Computed values

- SnGe2 [I4_1/amd, No. 141], (001) surface, 4.5 Å thick hydrogen-passivated film: r2SCAN+D3(BJ)+SOC ionisation energy 5.4 eV
- ordered Hg0.5Zn0.5Te [I-42d, No. 122], (110) surface, 6.7 Å thick layer: DFT-HSE06 ionisation energy 5.5 eV
- Zn2HgS3 [Imm2, No. 44], (100) surface, 7.8 Å thick layer: DFT-r2SCAN ionisation energy 6.2 eV
- SrB2C2 [I4/mcm], (101) surface, 8.9 Å film: WC ionisation energy 3.5 eV
- Sb2S3 [P2_1/c, No. 14], two-dimensional (2D) nanosheet, N = 2 layers: HSE06+D3 ionisation energy 6.2 eV
- ordered Ge0.6Si0.4 [I4_1/amd, No. 141], (001) surface, 13.9 Å thick hydrogen-passivated film: DFT-r2SCAN ionisation energy 4.8 eV
- Ga2GeS [I-42d, No. 122], (110) surface, 11.9 Å thick layer: DFT-PBEsol ionisation energy 4.9 eV
- BiKTe2 [R-3m, No. 166], (11-20) surface, 4.5 Å thick layer: DFT-r2SCAN ionisation energy 4.6 eV
- PbFrSb [C2/m, No. 12], (010) surface, 9.2 Å thick layer: HISS ionisation energy 3.1 eV
- IrSbS [Pca2_1, No. 29], (100) surface, 6.0 Å thick layer: DFT-r2SCAN ionisation energy 5.0 eV
- K2CN2 [C2/m, No. 12], (100) surface, 10.9 Å thick layer: PBEsol+D3(BJ) ionisation energy 3.3 eV
- Hg3ZnTe4 [R3m], (11-20) surface, 9.1 Å film: PBEsol+D3 ionisation energy 5.0 eV
- ordered WSe1.5Te0.5 [P2/m, No. 10], two-dimensional (2D) nanosheet, number of layers: 1: r2SCAN+D3(BJ) (remark: doubtful) ionisation energy 5.4 eV
- perovskite SrHfS3 [Pnma], (100) surface, 7.0 Å film: HISS+SOC ionisation energy 7.0 eV
- AlAgO2 [I-42d, No. 122], (110) surface, 8.7 Å thick layer: DFT-PBEsol ionisation energy 6.1 eV
- Ti2TeSe6 [C2/m, No. 12], two-dimensional (2D) nanosheet, number of layers: 1: r2SCAN+D3(BJ)+SOC ionisation energy 5.5 eV